| compound | space group | case | experimental value | theory | remark | result |
|---|---|---|---|---|---|---|
| CdZnCl4 | - | sheet, +1% biaxial strain in its plane | - | PET-MAD-S 1.6 (machine-learned potential) | - | energy relative to the unstrained cell 1.233 meV/atom; mean in-plane stress, positive in tension 0.489 N/m |
| Mg2SiO4 | P-3m1 | P-3m1 symmetry prior to optimization | - | PBE+D4 | doubtful: it includes the strain energy of another functional's geometry | energy relative to the Pnma structure 63.89 meV/atom |
| ZrHfSr2O6 | C2/m | - | - | MACE-MPA-0 (machine-learned potential) | - | lowest optical phonon at the zone centre (negative if imaginary) 72.99 cm⁻¹ |
| WO2F2 | Pmc21 | +1% equibiaxial strain in (100) | - | HSE06@PBE | - | computed band gap 3.9 eV |
| CrMoO4 | Cmm2 | - | - | DFT-PBEsol | - | magnetic moment 0.0 μB per atom |
| SnGeO4 | Pnc2 | -3% biaxial strain in the (001) plane | - | DFT (r2SCAN) | - | longest distance from O to its first shell of neighbours 2.072 Å; strain normal to the (001) plane 3.231 % |
| ordered MoS0.75Se1.25 | P3m1 | +1.6% biaxial strain parallel to (0001), zero out-of-plane strain | - | PBE+D3(BJ) | - | energy relative to the unstrained cell 7.037 meV/atom; mean in-plane stress, positive in tension 3.767 GPa |
| zinc blende CdS | F-43m | - | band gap 2.5 eV (cubic, direct) | HSE06@PBE | - | computed band gap 1.9 eV |
| NiRuGe4 | R-3m | - | - | LAK | - | density of states within about 0.2 eV of the Fermi level 0.391 states/eV per atom |
| AlGa3InAs5 | Imm2 | - | - | DFT-PBE | - | volume 25 Å³ per atom |
| ordered AlAs0.5Sb0.5 | P-4m2 | +1% equibiaxial strain in (001) | - | DFT-PBE | - | energy relative to the unstrained cell 1.452 meV/atom; mean in-plane stress, positive in tension 0.879 GPa |
| GeTaCSn | P3m1 | - | - | rev-vdW-DF2 | - | formation energy 0.6 eV per atom |